{"formula": "AgAuZnGeSe4", "sg": "I-4, #82", "xc": "LDA", "remark": "doubtful: the cell and its end members may not have kept one structure", "mixing enthalpy with respect to I-4 Ag2ZnGeSe4 and I-4 Au2ZnGeSe4 [meV atom⁻¹]": 0.498}
{"formula": "intermetallic WAg2Cu", "sg": "P4/mmm, #123", "xc": "SG4", "density of electronic states g(E) within roughly 0.2 eV on either side of the Fermi level [states/eV per atom]": 0.587}
{"formula": "intermetallic TiCoPdGa", "sg": "I-4m2, #119", "case": "under 4 GPa pressure", "xc": "rMS-RPBEl", "average volume per atom [A^3/atom]": 13.2}
{"formula": "1T-silicon ditelluride", "case": "(0001) biaxial strain, ε = +1.2%", "xc": "r2SCAN+rVV10", "remark": "without LO-TO splitting", "maximum zone-center phonon frequency (no LO-TO splitting) [cm-1]": 330}
{"formula": "Rb3SeF", "sg": "Pm-3m, #221", "xc": "r2SCAN+D3(BJ)", "formation energy per atom [eV/atom]": -1.94}
{"formula": "CaScNi2Ga2", "sg": "P-3m1", "xc": "HISS", "density of electronic states g(E) within roughly 0.2 eV on either side of the Fermi level [states/eV per atom]": 0.534}
{"formula": "ordered Ta0.5Nb0.5SiP", "sg": "P4mm, #99", "xc": "BEEF-vdW", "average volume per atom [A^3/atom]": 15.2}
{"formula": "ordered In0.25Al0.75As0.25Sb0.75", "sg": "Amm2, #38", "xc": "MGGAC", "hole effective mass (harmonic mean over directions) [m_e]": 0.264}